| formula | space group | system | theory | surface energy per unit area [J m-2] |
|---|---|---|---|---|
| Ti2Pt2Pd | P4/mbm | (100) surface, 14.6 Å film | MACE-MPA-0 (machine-learned potential) | 1.78 |